Calculated properties

When CaAg2 (Cmcm) is calculated with DFT (r2SCAN), the ε1 at 633 nm is -13 and the imaginary part of the relative permittivity at 633 nm is 7.7.

We ran DFT (r2SCAN) on WRh6Pt (C2/m) and found that its ε1 at 633 nm is -23 and its imaginary part of the relative permittivity at 633 nm is 38.

We ran DFT (r2SCAN) on ZrTa3 (Cmmm) and found that its ε1 at 633 nm is -7.9 and its imaginary part of the relative permittivity at 633 nm is 7.5.

We ran DFT (r2SCAN) on Sc3Pd3Ge2Si (P-62m) and found that its ε1 at 633 nm is 4.0 and its imaginary part of the relative permittivity at 633 nm is 17.

When Ca4PdPt3 (P4/mmm) is calculated with DFT (r2SCAN), the ε1 at 633 nm is -16 and the imaginary part of the relative permittivity at 633 nm is 13.

When TaFeIrAl (F-43m) is calculated with DFT (r2SCAN), the ε1 at 633 nm is 14 and the imaginary part of the relative permittivity at 633 nm is 17.

When Pt2Zn (C2/m) is calculated with DFT (r2SCAN), the ε1 at 633 nm is -1.3 and the imaginary part of the relative permittivity at 633 nm is 25.

When CaTiPd6 (P4/mmm) is calculated with DFT (r2SCAN), the ε1 at 633 nm is -8.7 and the imaginary part of the relative permittivity at 633 nm is 32.

When ThHg2 (P63/mmc) is calculated with DFT (r2SCAN), the ε1 at 633 nm is -6.3 and the imaginary part of the relative permittivity at 633 nm is 31.

We ran DFT (r2SCAN) on Ba2MgPd3Sn4 (P-4m2) and found that its ε1 at 633 nm is -7.1 and its imaginary part of the relative permittivity at 633 nm is 10.

When Zr4TiRu5 (P4/mmm) is calculated with DFT (r2SCAN), the ε1 at 633 nm is 8.5 and the imaginary part of the relative permittivity at 633 nm is 26.

When Y2Au3Si (Fmmm) is calculated with DFT (r2SCAN), the ε1 at 633 nm is -5.7 and the imaginary part of the relative permittivity at 633 nm is 11.

When Sr2MgAu3Sb4 (P-4m2) is calculated with r²SCAN+rVV10, the ε1 at 633 nm is 10 and the imaginary part of the relative permittivity at 633 nm is 15.

We ran DFT (r2SCAN) on LiRh2Be2 (P4/mbm) and found that its ε1 at 633 nm is -0.22 and its imaginary part of the relative permittivity at 633 nm is 15.

When MnCo (Pm-3m) is calculated with DFT (r2SCAN), the ε1 at 633 nm is 9.2 and the imaginary part of the relative permittivity at 633 nm is 14.

When Mg2CuAg (P4/mmm) is calculated with DFT (r2SCAN), the ε1 at 633 nm is -17 and the imaginary part of the relative permittivity at 633 nm is 21.

When BaZn3Sb3 (R-3) is calculated with r²SCAN+rVV10, the ε1 at 633 nm is 9.9 and the imaginary part of the relative permittivity at 633 nm is 5.9.

We ran DFT (r2SCAN) on CaAlAs (Cmcm) and found that its ε1 at 633 nm is 14 and its imaginary part of the relative permittivity at 633 nm is 4.6.

When LaPd2Ag (Pmmn) is calculated with DFT (r2SCAN), the ε1 at 633 nm is 1.1 and the imaginary part of the relative permittivity at 633 nm is 13.

We ran DFT (r2SCAN) on TiTa5C4 (C2/m) and found that its ε1 at 633 nm is 6.0 and its imaginary part of the relative permittivity at 633 nm is 21.

We ran DFT (r2SCAN) on Y2Ni7Al12 (P-6) and found that its ε1 at 633 nm is 1.1 and its imaginary part of the relative permittivity at 633 nm is 19.

When Li3AgHg (C2/c) is calculated with DFT (r2SCAN), the ε1 at 633 nm is -14 and the imaginary part of the relative permittivity at 633 nm is 8.6.

We ran r²SCAN+rVV10 on InBi4 (C2/m) and found that its ε1 at 633 nm is -25 and its imaginary part of the relative permittivity at 633 nm is 20.

When Sc4SnTe4 (C2/m) is calculated with r²SCAN+rVV10, the ε1 at 633 nm is 7.0 and the imaginary part of the relative permittivity at 633 nm is 12.